hydroxylated α-cristobalite SiO2(101) (4.9 OH/nm², single silanols), etch step (*O)3SiCl + Cl2(g) → (*O)2SiCl2 + *OCl (Cl2 breaking the Si-O back bond), 1.63 nm² cell by HSE06-D3(BJ)//r²SCAN+rVV10 → calculated pre-reaction bandgap of the thin slab with surface states 7.70 eV, HOMO level of the slab before the etch step (E_vac = 0) -9.13 eV, lowest unoccupied orbital energy of the initial slab on the absolute vacuum scale -1.43 eV, calculated band gap of the thin slab at the transition state, including surface states 5.09 eV, calculated electronic band gap of the product-adsorbed thin slab, with surface states included 5.42 eV